Task: estimate the DFT (PBEsol) result for the band of the Si-O stretch of OH bonded to Si (mixed with the motion of the slab's own bonds; the lower in wavenumber of 2 such; one mode per cell) at the reacting site before the step O-H* + SiPh(OMe)3 → O-SiPh(OMe)2* + MeOH on a-SiO$_2$ (4.1 OH/nm²) (1.5 nm² cell) (remark: such values missed their lab check in r2SCAN+rVV10; one small patch, and a learned potential made the glass; less sure, as it couples to atoms that were held).
Answer: harmonic frequency 899 1/cm

Task: estimate the r2SCAN meta-GGA result for Be on Si's site in diamond cubic Si (Fd-3m) (charge -2, Td symmetry, local vibrational mode: the only one, 3-fold degenerate).
Answer: harmonic vibrational frequency 589 1/cm and harmonic wavenumber for a supercell of 64 lattice sites with single-k-point sampling 603 1/cm

Task: estimate the RPBE at r²SCAN's lattice result for H in an interstitial position in ferroelectric orthorhombic HfO$_2$ (charge -1, C1 symmetry, local vibrational mode: the 3rd highest of 3).
Answer: harmonic wavenumber for a supercell of 96 lattice sites with single-k-point sampling 1085 1/cm

Task: estimate the r²SCAN+rVV10 result for the band of the bend of NH bonded to two Si (the lower in wavenumber of 2 such; one mode per cell) at the reacting site after the step N-H* + SiMe2(NMe2)2 → N-SiMe(NMe2)2* + CH4 on β-Si3N4(0001) with 6.0 NH2 and 6.0 NH per nm² (1.5 nm² cell) (remark: such values missed their lab check in r2SCAN+rVV10; the product may have lower forms).
Answer: harmonic frequency 867 1/cm and vibrational wavenumber in the harmonic approximation with hydrogen exchanged for deuterium 632 1/cm